* rhombohedral lanthanum aluminium oxide (R-3c), substitutional zinc on the aluminum site, in its lowest form at each charge: DFT-HSE06 (remark: rough, as the host's stress is far from linear; the supercell may bias an open shell's anisotropy; not checked against measurements) change in charged-state formation energy at EF = VBM, q = +1, hydrostatic ΔV/V = -1.5% 145 meV, change in charged-state formation energy at EF = VBM, q = +1, hydrostatic ΔV/V = +1.5% -146 meV, formation enthalpy change of the defect in charge state +1 with uniaxial loading along [100] to -1% strain, preferred orientation, Fermi energy at the valence-band edge 101 meV, formation enthalpy change of the defect in charge state +1 with uniaxial loading along [100] to +1% strain, preferred orientation, Fermi energy at the valence-band edge -25 meV
* zinc monoselenide, missing selenium atom next to a missing zinc atom, in its lowest form at each charge: DFT-HSE06 (remark: not checked against measurements) change in charged-state formation energy at EF = VBM, q = +1, hydrostatic ΔV/V = -1.5% 38 meV, change in charged-state formation energy at EF = VBM, q = +1, hydrostatic ΔV/V = +1.5% -59 meV, E_f(ε) − E_f(0) for charge state q = +1 with EF at the VBM, biaxial strain ε = +2% in the (001) plane, most favorable orientation -38 meV, formation enthalpy change of the defect in charge state +1 with uniaxial loading along [110] to -1% strain, preferred orientation, Fermi energy at the valence-band edge 32 meV, formation enthalpy change of the defect in charge state +1 with uniaxial loading along [110] to +1% strain, preferred orientation, Fermi energy at the valence-band edge -17 meV
* aluminium nitride, substitutional magnesium on the aluminum site next to substitutional titanium on the aluminum site, in its lowest form at each charge: DFT-HSE06 (remark: not checked against measurements) change in defect formation energy at -1.5% volumetric strain under hydrostatic deformation, charge state 0 143 meV, change in defect formation energy at +1.5% volumetric strain under hydrostatic deformation, charge state 0 -140 meV, change in defect formation energy at -2% biaxial strain in the (001) plane for charge state 0 371 meV, change in defect formation energy at +2% biaxial strain in the (001) plane for charge state 0 -395 meV, formation enthalpy change of the defect in charge state 0 with uniaxial loading along [100] to -1% strain, preferred orientation 66 meV, formation enthalpy change of the defect in charge state 0 with uniaxial loading along [100] to +1% strain, preferred orientation -71 meV
* CuAu-type InGaAs2, substitutional tin on the indium site next to a missing gallium atom, an ordered alloy, in its lowest form at each charge: DFT-HSE06 (remark: not checked against measurements) change in charged-state formation energy at EF = VBM, q = -2, hydrostatic ΔV/V = -1.5% -100 meV, change in charged-state formation energy at EF = VBM, q = -2, hydrostatic ΔV/V = +1.5% 81 meV, formation energy at -2% (001) biaxial strain relative to the unstrained crystal, charge state -2, Fermi level at the valence band maximum -249 meV, formation energy at +2% (001) biaxial strain relative to the unstrained crystal, charge state -2, Fermi level at the valence band maximum 71 meV, change in defect formation energy at -1% strain under uniaxial stress along [100] of the tetragonal cell for charge state -2, most favorable orientation, Fermi level at the VBM -132 meV, change in defect formation energy at +1% strain under uniaxial stress along [100] of the tetragonal cell for charge state -2, most favorable orientation, Fermi level at the VBM -31 meV